First-principles data

| crystal | case | theory | remark | Ni-C distance in the transition state (breaking bond) [Å] | magnitude of the transition state's imaginary frequency (rigid slab) [cm-1] | net Bader charge on the adsorbate in the transition state [e] | zero-point correction to the forward barrier [eV] |
|---|---|---|---|---|---|---|---|
| the reaction Ni(CO)4* → Ni(CO)3* + CO* on Ni-terminated δ-Ni2Si(100) (axes b < a < c) precovered with 2.9 N(CH3)2 per nm² | 1.05 nm² cell | rev-vdW-DF2 | the layer rearranges into a higher form than its reference, and a lower one may exist; the saddle is mainly another motion than the bond's breaking | 1.91 | 54 | -0.82 | -0.01 |
| *Ni(CH2CHCH2)(CH2CHCH) decomposition to *Ni(CH2CHCH2) + *CH2CHCH over the Ni/Si-terminated (010) facet of NiSi (lattice constants b < a < c) | - | rev-vdW-DF2 | - | 2.31 | 68 | -1.41 | -0.02 |